DFT results

HSE06 run on C40 MoSi2, interstitial Na (Na(i)) (remark: the carriers may be the host's own; a lower state may be missing; a further charge may be stable; this method missed its lab check) finished: highest stable charge = 1 e, lowest stable charge = 0.00 e
HSE06 run on rhombohedral Sb2Te3, substitutional F on the Te site (FTe), 3a site, CN = 6 (Sb), d_avg = 3.16 Å (remark: this method missed its lab check) finished: highest stable charge = 1 e, lowest stable charge = -1 e
r²SCAN with HSE06 band edges run on α-TeO2, substitutional Ge on the Te site (GeTe) (remark: a further charge may be stable) finished: highest stable charge = 0.00 e, lowest stable charge = -2 e
r²SCAN+rVV10 with HSE06 band edges run on ZnTe, interstitial Si (Si(i)) (remark: a lower state may be missing; a further charge may be stable) finished: highest stable charge = 2 e, lowest stable charge = -2 e
r²SCAN with HSE06 band edges run on ZnInGaO4 [R3m, No. 160], substitutional Zr on the In site (ZrIn) (remark: a further charge may be stable; this method missed its lab check) finished: highest stable charge = 1 e, lowest stable charge = 0.00 e
r²SCAN with HSE06 band edges run on zinc-blende GeSi [F-43m], Sr on Ge's site (remark: a further charge may be stable) finished: highest stable charge = 0.00 e
r²SCAN with HSE06 band edges run on wurtzite GaN [P63mc], interstitial Li (remark: a lower state may be missing) finished: highest stable charge = 1 e, lowest stable charge = 0.00 e
DD-RSH-CAM run on rutile GeO2, interstitial Cl (Cl(i)) (remark: a lower state may be missing; a further charge may be stable; this method missed its lab check) finished: highest stable charge = 3 e, lowest stable charge = -1 e
r²SCAN with HSE06 band edges run on ZnO, substitutional Ce on the Zn site (CeZn) (remark: a further charge may be stable; not checked against measurements) finished: highest stable charge = 2 e, lowest stable charge = 0.00 e
HSE06 run on HfZrO4 [P21, No. 4], substitutional Gd on the Zr site (GdZr), ordered alloy (remark: not checked against measurements) finished: highest stable charge = 1 e, lowest stable charge = -1 e
HSE06 run on cubic diamond (C), substitutional Mo (MoC) (remark: a charge may not be stable) finished: highest stable charge = 2 e
HSE06 run on monoclinic Ga2O3, interstitial Pt (Pt(i)) (remark: a lower state may be missing; a further charge may be stable; this method missed its lab check) finished: highest stable charge = 4 e, lowest stable charge = 0.00 e